With HSE06, we obtain for monoclinic InSrZn [C2/m, #12] a calculated band gap of 0.00 eV.